First-principles data

We ran SevenNet-l3i5 (machine-learned potential) on Ta2TiNi3Al18 (space group C2, No. 5) (remark: doubtful: it relaxed to a cell whose proportions differ from the given one's by over 8%) and found that its E_mix (ref. TiNiAl6 and TaNiAl6, both C2) is -0.268 meV/atom.